rhombohedral ScInN2 [R3m], +0.75% uniaxial strain along [0001]
functional: DFT-r2SCAN
calculated smallest direct gap: 1.648 eV

trigonal CsK2Cl3 [P-3m1], on the lattice of CsK2Br3
functional: DD-RSH-CAM
calculated smallest direct gap: 8.455 eV

trigonal PbCd2SSe2 [P-3m1]
functional: DFT (LDA)
remark: doubtful: the gap is so narrow that the bands may be crossed or inverted
calculated smallest direct gap: 0.743 eV

tetragonal HfTa2WO10 [P4mm], +3.6% shear strain between [110] and [001]
functional: DFT-HSE06
calculated smallest direct gap: 3.353 eV
energy relative to the unstrained cell: 1.370 meV/atom
shear stress: 0.870 GPa

rhombohedral RbGaC2O6 [R-3]
functional: DFT-HSE06
calculated smallest direct gap: 6.470 eV
shear modulus (Hill average): 30.74 GPa
Young's modulus (Hill average): 78.87 GPa
elastic constant C11: 156.1 GPa
elastic constant C12: 39.17 GPa
elastic constant C13: 34.95 GPa

trigonal B3P2Sb [P3m1]
functional: sX-LDA
calculated smallest direct gap: 1.886 eV

monoclinic TeSe2 [C2], -2.25% biaxial strain in the (010) plane, other dimensions held
functional: DFT (LDA)
calculated smallest direct gap: 0.639 eV

monoclinic Ba4P2IBr [P2/m]
functional: r²SCAN+D4
calculated smallest direct gap: 1.478 eV